ωB97M-V/SMD//B3LYP-D4 with no outer waters run on [Ti(C5HF6O2)(OH)3(H2O)](aq), distorted octahedral, singlet, ligand bound by 2 carbonyl O; ligand, in any protonation state: hexafluoroacetylacetonate finished: HOMO energy = -9.735 eV, LUMO energy level (E_LUMO, potentially a diffuse state) = -0.642 eV, continuum solvation free energy ΔG_solv = -87.8 kJ/mol, electric dipole moment = 6.65 D
DFT (r2SCAN) run on amorphous In-Ga-Zn-O (In:Ga:Zn = 3:1:2), O atom (bonded to 2 In and 1 Ga; 3.42 Å from the defect) at an O vacancy (charge 0; the missing O was bonded to 1 In and 3 Zn; nearest metals In at 1.7 Å, Zn at 2.0 Å, Zn at 2.3 Å, Zn at 2.5 Å and Zn at 3.4 Å) (remark: not checked against measurements; a learned potential made the glass; it may ionize in a larger cell; with the core hole its sign may differ) finished: O 1s binding energy shift in the initial-state approximation, relative to the O mean in the pristine film = -0.13 eV, initial-state O 1s core-level shift (CLS) from the same atom's binding energy in the pristine structure = -0.11 eV
HSE06 (partly with r2SCAN force constants) + T-matrix and Boltzmann transport run on beta-Ga2O3, point defect C(Ga), tetrahedral Ga site, charge +1, C relaxed off the site, no free-carrier scattering, 1e20 defects/cm³ (remark: the same calculation in r2SCAN missed its lab check on dopants that give free carriers; the defect's scattering is probably a little low; the longest shear waves are probably too slow) finished: average inverse relaxation time for phonon-defect scattering at 1 THz (force-constant change ΔK only) = 0.97 ns⁻¹
rev-vdW-DF2//r2SCAN+rVV10 run on amorphous HfO2 with 6.7×10¹⁴ OH/cm², H2 adsorbed on a full inhibitor layer of butanethiol (bound by BuSH + OH* → C4H9S* + H2O; 3.3 per nm²), 1.19 nm² cell (remark: r2SCAN+rVV10 missed its lab check on layers' densities and losses; one patch of a glass that a learned potential made) finished: energy of molecular adsorption, with negative values meaning bound = -0.03 eV
ωB97M-V//ωB97X-D3(BJ) run on the gas-phase reaction HfCpCl3 + Si(NH2)4 → Hf(NHSi(NH2)3)Cl3 + CpH, second reactant: a molecular model of an amino group; surface modeled: silicon nitride (remark: not checked against measurements; the pair has a much lower bound form, so the molecule may stay on the site instead; the new group bends back onto the metal, which a surface may not allow) finished: enthalpy of reaction at 298 K = 13.7 kJ/mol, reaction Gibbs free energy (T = 100 °C, p = 1 bar) = 12.8 kJ/mol, reaction Gibbs free energy (T = 200 °C, p = 1 bar) = 13.2 kJ/mol, reaction Gibbs free energy (T = 300 °C, p = 1 bar) = 13.9 kJ/mol, reaction Gibbs free energy (T = 400 °C, p = 1 bar) = 14.7 kJ/mol
r2SCAN+rVV10 run on unsupported (110) nanosheet comprising 8 cationic layers of orthorhombic Pca21-Hf0.5Zr0.5O2, polar axis c, Hf and Zr in alternate planes, 1×2 cell, bare (remark: not checked against measurements) finished: mean interplanar spacing of cation planes 1 and 2 over both film surfaces, indexed from each surface inwards = 1.296 angstrom, mean interplanar spacing of cation planes 2 and 3 over both film surfaces, indexed from each surface inwards = 2.226 angstrom, mean interplanar spacing of cation planes 3 and 4 over both film surfaces, indexed from each surface inwards = 1.483 angstrom, mean interplanar spacing of cation planes 4 and 5 over both film surfaces, indexed from each surface inwards = 2.130 angstrom
rev-vdW-DF2//r2SCAN+rVV10 run on (0001) surface of GaN with three quarters of the topmost gallium atoms capped by OH and the remainder by H2O, etch step *Ga + *OH + HF(g) → *Ga-F + H2O(g) (HF turning OH into H2O), 1.05 nm² cell (remark: not checked against measurements; a higher saddle may lie on the way; the polar slab has an unscreened field; the saddle covers only a later part of the step; the saddle covers only part of the step; the surface is metastable, as it has a lower form) finished: Ea,rev (from the adsorbed products) = 0.06 eV
ωB97X-D3(BJ) run on gas-phase adduct of Ru(C6H6) with H2O preceding oxidative addition to form RuH(C6H6)(OH), triplet finished: O–H distance (bond broken in the reaction) = 0.97 angstrom, Mayer bond order (MBO) of the O–H bond cleaved during the reaction = 0.97, Ru-O internuclear distance for the bond formed in going from reactants to products = 2.31 angstrom, Mayer bond order of the new Ru–O bond made by the reaction = 0.21, Ru-H internuclear distance for the bond formed in going from reactants to products = 2.74 angstrom, Mayer bond order of the new Ru–H bond made by the reaction = 0.00
HSE06 (partly with r2SCAN force constants) + T-matrix and Boltzmann transport run on w-AlN, point defect Be(Al), charge -1, no free-carrier scattering, 1e20 defects/cm³, averaged over directions (remark: the same calculation in r2SCAN missed its lab check on dopants that give free carriers; the defect's scattering is probably a little low) finished: lattice thermal conductivity (LTC) at T = 200 K = 469 W m-1 K-1, lattice thermal conductivity (LTC) at T = 400 K = 180 W m-1 K-1, lattice thermal conductivity (LTC) at T = 600 K = 113 W m-1 K-1
transition-state theory on optB88-vdW//r2SCAN+rVV10 run on methylated a-SiO2 (SiOCH model) with 2.8 Si-CH3 and 1.4 OH per nm², reaction CF3COOH → O2CCF3* + H* (opening one of the surface's Si-O bonds), 1.45 nm² cell, gas at 10 Pa (remark: r2SCAN+rVV10 missed its lab check on sticking probabilities; one patch of a glass that a learned potential made; the slab may have a lower form; with estimated vibrations) finished: log10 of the forward rate constant from the adsorbed state (s⁻¹) at 250 °C = -2.8
LAK on r2SCAN geometries run on amorphous In-Ga-Zn-O (In:Ga:Zn = 1:3:2), Zn atom (bonded to 4 O at 1.90 to 2.04 Å), defect-free, quenched sample 7 (remark: such values missed their lab check; a learned potential made the glass) finished: ⁶⁷Zn quadrupolar coupling constant C_Q = 24.1 MHz
a collision-limit estimate on PBE0-D3(BJ) run on gas-phase reaction AlMe2Cl(NMe3) → AlMe2Cl + NMe3 (remark: not checked against measurements) finished: log10 of an upper bound on the high-pressure rate constant in s⁻¹ at 200 °C = 4.5, log10 of an upper bound on the high-pressure rate constant in s⁻¹ at 300 °C = 7.0, log10 of an upper bound on the high-pressure rate constant in s⁻¹ at 400 °C = 8.7
harmonic transition-state theory on optB88-vdW//rev-vdW-DF2 run on CH3OH(a) → CH3(a) + OH(a) on the molybdenum (110) surface (remark: the same calculation in rev-vdW-DF2 missed its lab check on barriers; a lower path, on which other bonds change too, may exist) finished: log₁₀ of the forward rate constant kf (s⁻¹) at 200 °C = 3.7, log₁₀ of the forward rate constant kf (s⁻¹) at 300 °C = 5.3, log₁₀ of the forward rate constant kf (s⁻¹) at 400 °C = 6.5, log10(k_rev/s⁻¹) at 300 °C, per site at unit coverages = -11.3, common logarithm of the reaction probability per molecule striking the surface from the gas at 300 °C = -3.5
HSE06-D3(BJ)//r2SCAN+rVV10 run on LaF3 (bulk) (space group P-3c1), etch reaction LaF3(s) + 3 CH3COOH(g) → La(CH3COO)3(g) + 3 HF(g) (remark: only r2SCAN+rVV10 has a lab check's verdict) finished: overall reaction energy per removed atom = 4.04 eV
DFT (r2SCAN) run on ferroelectric orthorhombic ZrO2, point defect Ni(Zr) finished: number of unpaired electrons (q = +2) = 0.0, number of unpaired electrons (q = +1) = 1, number of unpaired electrons (q = 0) = 0.0, number of unpaired electrons (q = -1) = 1, number of unpaired electrons (q = -2) = 2, number of unpaired electrons (q = -4) = 0.0
LAK on r2SCAN geometries run on amorphous Ga-Zn oxide (Ga:Zn = 5:1), Ga atom (neighbours O at 1.88, 1.88, 1.92, 1.93 and 2.14 Å; nearest metal Ga at 2.85 Å; 4.86 Å from the defect) at an O vacancy (charge +1; the missing O was bonded to 3 Ga; nearest metals Ga at 1.6 Å, Ga at 2.3 Å, Ga at 2.5 Å, Ga at 2.9 Å and Ga at 3.3 Å) (remark: not checked against measurements; a learned potential made the glass; it may ionize in a larger cell; the isotropic part lacks core polarization; this form is never the stable one in HSE06) finished: isotropic ⁶⁹Ga hyperfine interaction A_iso = 68.5 MHz, ⁶⁹Ga principal HFCC (smallest in magnitude) = 67.0 MHz, principal ⁶⁹Ga HFCC (middle in magnitude) = 67.2 MHz, largest-magnitude principal component of the gallium-69 hyperfine interaction = 71.3 MHz
hybrid DFT (HSE06) run on diamond cubic Si, point defect Y(i), charge +1, spin 1, about C3v symmetry, nucleus: Si with 4 Si at 2.34 to 2.54 Å and 1 Y at 2.82 Å, 2.82 Å from the atom with the most spin, mean of 3 alike (remark: the ground state is unsure; the isotropic part lacks core polarization) finished: ²⁹Si principal hyperfine coupling constant (smallest in magnitude) = -1.87 MHz, ²⁹Si A-tensor principal component of second-largest magnitude = 3.55 MHz, largest-magnitude principal value of the ²⁹Si hyperfine tensor = 4.53 MHz
DFT (r2SCAN) run on the asymmetric 35.4° grain boundary (1 -4 1)/(-11 -4 5) (Σ27) in CsCl-type IrAl (remark: not checked against measurements) finished: excess energy of the grain boundary per unit area = 1.64 J m⁻²
RPBE//rev-vdW-DF2 run on SiSiSi adsorbate on Rh(211) (remark: the same calculation in rev-vdW-DF2 missed its lab check; an adsorbate's atoms are at most weakly bonded to each other) finished: formation energy (reference species: SiH4(g), H2(g)) = -5.71 eV
r2SCAN+rVV10 run on bare TiN(100), MoO2Br2 adsorbed on a full inhibitor layer of aniline (bound by aniline → C6H6N* + ½ H2; 4.5 per nm²), less one molecule per cell,, 1.78 nm² cell finished: shortest adsorbate–surface Mo–N distance (Mo of the adsorbate, N of the surface) = 2.11 angstrom, shortest adsorbate–surface O–Ti distance (O of the adsorbate, Ti of the surface) = 1.85 angstrom, vertical position of the precursor's Mo atom relative to the topmost non-hydrogen atom of the unperturbed layer, positive above = -3.6 angstrom, q_Bader of the adsorbed molecule = -1.24 e
r2SCAN+rVV10 run on H/Si(001)-(2×1), H-covered everywhere but the reaction site, reaction B2H6(g) → BH3* + BH3(g) (dissociative adsorption) at the two atoms of one dimer (bare Ge and bare Ge), 2.36 nm² cell (remark: this method missed its lab check on barriers; the products lie above the transition state; the saddle covers only part of the step) finished: activation barrier relative to the adsorbed state = 0.42 eV, ETS − E(separated reactants) = 0.09 eV, Ea,overall incl. desorption (largest energy increase from any state to a later one) = 0.83 eV
DFT (r2SCAN) run on the 180° domain wall on (100) in tetragonal PbTiO3, at +1% biaxial strain across the polar axis (remark: the same calculation in r2SCAN+rVV10 missed its lab check) finished: 2ξ from tanh fit of the wall profile = 2.3 angstrom
HSE06-D3(BJ)//r2SCAN+rVV10 run on 4H-SiC(0001) surface with each topmost Si atom terminated by one H atom, etch step (*C)3SiH + CH3(g) → (*C)3Si• + CH4(g) (CH3• taking H), 0.98 nm² cell (remark: not checked against measurements; on the hexagonally stacked one of this polytype's two terraces) finished: binding energy of the reactant to the surface (negative if bound) = -0.12 eV, ΣE(isolated products) − ΣE(isolated reactants) = -0.77 eV, ΔE (separated reactants → adsorbed products) = -0.90 eV, desorption energy of the gas-phase product = 0.13 eV
r2SCAN+rVV10 run on organosilicate glass (SiCOH) with CH3/Si = 1 (Si22C22O33H66 model), reaction Si-CH3 + HF → Si-F + CH4 of one molecule with one Si-CH3 bond, at one 1.86 Å bond picked for a low transition state, with the attacked Si bonded to 2 O and 2 C, and the leaving C to 3 H and 1 Si at angles of 110°, 111° and 112° to the bond (remark: the glass is a bond-switching model) finished: theoretical E_LUMO − E_HOMO at Γ for the starting cell without the molecule = 5.91 eV, theoretical band gap Eg of the simulation cell (Γ point, pre-reactive complex) = 6.15 eV, theoretical Eg (Γ point, TS) = 6.13 eV, theoretical Γ-point band gap of the product supercell = 6.18 eV
r2SCAN + spin-orbit coupling + Boltzmann transport with a constant mean free path run on Al12Mo (space group Im-3), r2SCAN structure (remark: not checked against measurements) finished: transverse orbital magnetoresistance Δρ/ρ at Bλ = 100 T nm (averaged over three axes) = 4.0 %, transverse orbital magnetoresistance Δρ/ρ at Bλ = 1000 T nm (averaged over three axes) = 100 %, longitudinal Lorentz-force magnetoresistance Δρ/ρ0 (three-axis mean, B × mean free path = 100 T nm) = 2.2 %, longitudinal Lorentz-force magnetoresistance Δρ/ρ0 (three-axis mean, B × mean free path = 1000 T nm) = 38 %
RPBE//rev-vdW-DF2 run on Ni2Si(101) surface (space group Pnma), outer planes as cut: Ni/Si/Si/Ni at depths of 0.0/0.3/1.1/1.3 Å, axes: 5.0 × 3.7 × 7.0 Å (remark: not checked against measurements) finished: γ_surf (at mid-range chemical potentials) = 1.85 J m⁻²
r2SCAN+rVV10 run on bare Pnma-NiSi(010) (shortest cell edge along b), Cl atom (in Cl2Sn; bonded to Sn, and to 2 Ni of the surface) of reacted SnCl4 (split into Cl2Sn (on Ni and Si) and 2 × Cl (on Si)), coverage 0.89 per nm² (remark: the thin slab distorts; the surface is metastable, as it has a lower form; other products may be lower) finished: chlorine–tin bond length = 2.68 angstrom, closest Cl–Ni contact distance to the surface = 2.39 angstrom, length of the longest bond from chlorine to surface nickel = 2.54 angstrom, perpendicular height above the outermost heavy atom of the adsorbate-free substrate = 2.1 angstrom
DFT (r2SCAN) run on a-InGaZnO4 (cooling rate 3 K/ps), O atom (bonded to 2 In and 1 Ga; to 2 In, 1 Ga and 1 Zn without the defect; 3.67 Å from the defect) at interstitial H (charge +1; as a hydroxyl; nearest metals Zn at 2.3 Å, Ga at 2.4 Å, In at 2.5 Å, In at 2.8 Å and Zn at 3.0 Å) (remark: such values missed their lab check; a learned potential made the glass; includes a lasting rearrangement of the glass) finished: ¹⁷O QCC (C_Q) = 5.22 MHz, asymmetry ηQ of the quadrupole coupling tensor = 0.19
LC-ωPBE-D3(BJ)/SMD//B3LYP-D4 run on rupture of the Si–Ge linkage of SiH2(GeH3)-GeH3 (a molecular model of SiGe) on attack by HF together with HCl in water, 3 further explicit waters, etchant at 1 mol/L, its parts already together, direct path with no adduct (remark: this method missed its lab check) finished: complexation free energy at 25 °C (reactant complex minus separated reactants) = 31.6 kJ/mol, free-energy barrier from the separated reactants at 25 °C for forming Si–F and breaking Si–Ge with 3 H transfers = 130.1 kJ/mol, product-complex free energy at 25 °C, referenced to the free reactants = -34.7 kJ/mol
DFT (r2SCAN) run on interstitial H in non-crystalline In-Zn oxide of metal ratio In:Zn = 1:5, mean over O sites bonded to 4 Zn (remark: a learned potential made the glass; not checked against measurements) finished: energy relative to the average O site, charge +1 = -0.03 eV
r2SCAN-D4//ωB97X-D3(BJ) run on gas-phase reaction Al(CH3CH(CH3)O)(CH3)2 + cyclo[CH2SiH2CH2SiH2] → Al(CH2SiH2CH2SiH2CH3)(CH3CH(CH3)O)(CH3), second reactant: a molecular model of a carbosilane ring of two Si; surface modeled: a low-k organosilicate (remark: not checked against measurements; the new group bends back onto the metal, which a surface may not allow) finished: enthalpy of reaction at 298 K = -118.9 kJ/mol
DFT (r2SCAN) run on amorphous In-Ga-Zn-O (In:Ga:Zn = 5:1:6), Zn atom (bonded to 3 O and 1 H; to 4 O without the defect; 1.86 Å from the defect) at an O vacancy holding one H (charge +1; as H on metal; the missing O was bonded to 1 In, 1 Ga and 1 Zn; nearest metals Ga at 1.8 Å, Zn at 2.0 Å, In at 2.5 Å, Zn at 3.3 Å and In at 3.8 Å) (remark: such values missed their lab check; a learned potential made the glass) finished: ⁶⁷Zn quadrupolar coupling constant C_Q = 25.0 MHz, asymmetry ηQ of the quadrupole coupling tensor = 0.18